Calculated properties

Ta3Pd (space group Pm-3n), neutral Pd-on-Ta antisite, 32-atom cell by optB88-vdW => electronic density of states near the Fermi level (within about 0.4 eV) 0.916 states/eV per atom
wurtzite InN (space group P63mc), Hf substituting for In, 1 in 18 by r²SCAN => cell parameter a 3.550 angstrom, lattice parameter c 5.730 angstrom, doped-site bond distance d<sub>avg</sub>, averaged over the 4 nearest neighbours 2.067 angstrom, change in cell volume per atom 0.292 %